## O3-lithium cobalt dioxide
DFT-PBEsol results
remark: the highest of several in any direction
ω<sub>LO</sub>(q → 0): 624 cm^-1

## erbium(III) phosphate (ErPO<sub>4</sub>) (I4<sub>1</sub>/amd)
DFT-PBEsol results
remark: the highest of several in any direction
ω<sub>LO</sub>(q → 0): 1167 cm^-1